Calculated properties

With r2SCAN+rVV10, we obtain for tetragonal (P42/nmc) Hf₀.₅Zr₀.₅O₂ doped with La on 6.25% of the cation sites, with compensating vacancies on 1.56% and uncompensated vacancies on 1.56% of the O sites (fully relaxed, single Hf₁₅Zr₁₅La₂O₆₂ SQS) (remark: not checked against measurements; the tetragonal cell is distorted, and is tetragonal only on average) a shortest edge of the pseudocubic cell of 5.103 Å, a middle edge of the pseudocubic cell of 5.110 Å and a longest edge of the pseudocubic cell of 5.195 Å.

Calculations on the band of the S-H stretch of weakly hydrogen-bonded SH2 bonded to Zn (the 3rd highest in wavenumber of 4 such; one mode per cell) on zinc-blende ZnS(110), with one H2S for each top Zn, a third of them split into SH and H (1.2 nm² cell) with r2SCAN+rVV10 (remark: rough for a hydrogen-bonded group) yield an anharmonic wavenumber (Morse estimate) of 2176 cm-1.

With r2SCAN on HSE06 geometries, we obtain for substitutional Na in diamond (C) (charge 0, spin 3/2, about Td symmetry, nucleus: Na with 12 C at 1.90 to 2.57 Å, part of the defect, 1.9 Å from the atom with the most spin) a quadrupole coupling eQVzz/h of ²³Na of 0.00 MHz and a net spin on the atom (in its Voronoi cell) of 0.154 electrons.

With r2SCAN, we obtain for an O atom (bonded to 1 Ga and 3 Zn; 3.94 Å from the defect) at an O vacancy holding two H (charge +2; as one H on metal and a hydroxyl; the missing O was bonded to 1 Ga and 3 Zn; nearest metals Ga at 1.7 Å, Zn at 2.3 Å, Zn at 2.8 Å, Zn at 3.0 Å and Zn at 3.4 Å) in amorphous Ga-Zn oxide (Ga:Zn = 1:2) (remark: such values missed their lab check; a learned potential made the glass) a quadrupole coupling C_Q of ¹⁷O of 2.69 MHz and a field-gradient asymmetry η of 0.79.

Calculations on a Si dangling bond (backed by two Si and one Ge, a model of the Pb1 centre) near the interface of SiO₂ on strained Si₀.₇₅Ge₀.₂₅(001), lattice-matched in-plane to Si (1.0 Å into the Si0.75Ge0.25 from interface 1, total charge 0, reaction: Si-H + HCl → Si-Cl + H2) with HISS + transition-state theory with a kT/h prefactor (remark: one path at one site in one model; not checked against measurements) yield a log10 of the zero-point-corrected forward rate per second (at 125 °C) of -3.6, a log10 of the zero-point-corrected forward rate per second (at 400 °C) of 3.4, a log10 of the zero-point-corrected reverse rate per second (at 125 °C) of 0.1 and a log10 of the zero-point-corrected reverse rate per second (at 400 °C) of 5.6.

Calculations on a Cl atom (bonded to 2 Zn of the surface) of reacted SiHCl3 (split into Cl2HSi (on O) and Cl (on Zn)) on wurtzite ZnO(101̄0) fluorinated to 11.9 F/nm² (θ = 0.75 nm⁻²) with r2SCAN on r2SCAN+rVV10 geometries (remark: the surface is metastable, as it has a lower form; other products may be lower) yield a Bader charge of Cl (ground state) of -0.58 e, a Bader charge of Cl (with the core hole, counting its charge) of 0.10 e and an adsorbate's gain of Bader electrons with the core hole (which overstates the charge transfer) of 0.30.

With r2SCAN+rVV10, we obtain for the etch step CHF3(g) → CF (on 3 Ta) + F (on 1 Ta) + F (on 3 Ta) + H (on 1 Ta), where that H hasn't left its own atom, but only leans on the surface (CHF3 breaking its C-F bond) on Ta-terminated θ-TaN(0001) surface, free of adsorbates (lateral cell area of 0.89 nm²) (remark: a structure isn't fully relaxed; the surface is metastable, as it has a lower form) a Bader charge of the reacting Ta atom at the transition state of 0.89 e, a Bader charge of the reacting C atom at the transition state of 1.65 e and a Bader charge of the reacting F atom at the transition state of -0.71 e.

Calculations on a Li–vacancy defect pair (Li_Ga–v_N) in wurtzite GaN (charge 0, spin 1/2, about Cs symmetry, nucleus: Ga with 3 N at 1.90 to 1.91 Å, with the most spin, mean of 2 alike) with HSE06 (remark: this charge is never the stable one; the isotropic part lacks core polarization) yield a principal ⁶⁹Ga hyperfine value (smallest in size) of 160 MHz, a principal ⁶⁹Ga hyperfine value (middle in size) of 160 MHz and a principal ⁶⁹Ga hyperfine value (largest in size) of 272 MHz.

Calculations on the band of the antisymmetric deformation of CH3 bonded to C (mixed with the scissor of CH2 bonded to C and N; 4 modes per cell) at the reacting site before the step O-H* + O-SiH2(NEt2)* → (O)2SiH2* + HNEt2 (earlier: SiH2(NEt2)2 binds at O-H and loses NEt2 as HNEt2) on amorphous InGaZnO4 with 6.9 OH per nm² (1.2 nm² cell) with r2SCAN+rVV10 (remark: such values missed their lab check in r2SCAN+rVV10; one small patch, and a learned potential made the glass) yield a harmonic wavenumber of the band's lowest mode of 1464 cm-1 and a harmonic wavenumber of the band's highest mode of 1503 cm-1.

With DD-r2SCAN, we obtain for C on O's site next to N on O's site in alpha-Al2O3 (space group R-3c) (in its lowest form at each charge) (remark: the spin is unsure; the supercell may bias an open shell's anisotropy; not checked against measurements) a slope of the formation energy with tensile biaxial strain in the (001) plane (charge +1, Fermi level at the valence band top) of -162 meV/%, a slope of the formation energy with tensile strain under uniaxial stress along [100] (charge +1, Fermi level at the valence band top, minimum over orientations) of -87 meV/% and a slope of the formation energy with tensile strain under uniaxial stress along [100] (charge +1, Fermi level at the valence band top, maximum over orientations) of -22 meV/%.

Calculations on Ag migration by the vacancy mechanism in TaB2 (space group P6/mmm) (on Ta's site, paired with a vacancy of Ta) with r2SCAN yield a Bader charge of Ag (in the lowest state) of 0.21 e, a magnetic moment of Ag (in the lowest state) of 0 μB, a relaxation volume (in the lowest state) of 0.3 Å³ and a shortest Ag-B distance (in the lowest state) of 2.16 Å.

With rev-vdW-DF2, we obtain for the dissociation of adsorbed SiH₄ into adsorbed SiH₃ and H on Si-precovered Mo(321) (5.4 Si atoms per nm²) (simulation cell of 1.11 nm² in the surface plane) a Si-H distance in the transition state (breaking bond) of 1.87 Å, a magnitude of the transition state's imaginary frequency (rigid slab) of 159 cm-1, a net Bader charge on the adsorbate in the transition state of -0.44 e and a zero-point correction to the forward barrier of -0.03 eV.

Calculations on a Mo–O defect pair (Mo_In–Oᵢ) in c-In₂O₃ (q = +3, 6-fold coordinated In site, host In–O bond lengths 2.13–2.23 Å) with r2SCAN yield a Bader charge of In (mean over 2 atoms 3.9 Å from the defect's centre) of 1.94 e and a Bader charge of O (one atom 4.0 Å from the defect's centre) of -1.27 e.

With PBEsol on HSE06 geometries, we obtain for a C–Zr defect pair (C_O–Zr_Si) in alpha-quartz SiO₂ (charge +1, spin 1/2, about C1 symmetry, nucleus: O with 1 C at 1.35 Å and 1 Si at 1.65 Å, 1.35 Å from the atom with the most spin) (remark: a lower, rearranged state exists) an isotropic ¹⁷O hyperfine coupling a of -6.49 MHz, an axial ¹⁷O hyperfine coupling b (A∥ = a + 2b) of -23.9 MHz, a quadrupole coupling eQVzz/h of ¹⁷O of -8.86 MHz and a net spin on the atom (in its Voronoi cell) of 0.139 electrons.

With HSE06, we obtain for a substitutional vanadium impurity at the Si site in sinoite (Si₂N₂O) (charge 0, spin 1/2, about C1 symmetry, nucleus: Si with 1 O at 1.62 Å and 3 N at 1.71 to 1.73 Å, 2.97 Å from the atom with the most spin) (remark: the isotropic part lacks core polarization) an isotropic ²⁹Si hyperfine coupling a of -15.3 MHz and an axial ²⁹Si hyperfine coupling b (A∥ = a + 2b) of -1.24 MHz.

With HSE06//r2SCAN+rVV10, we obtain for the reaction O(surface) + 2 HBr(g) → 2 Br(surface) + H2O(g) on surface obtained from bare rutile GeO₂(110) by removing 0.9 O per nm² and incorporating 2 Br for every O lost (lateral cell area of 1.07 nm²) (remark: not checked against measurements; sensitive to the slab's thickness) a mean reaction energy (from zero up to this coverage) of -0.94 eV.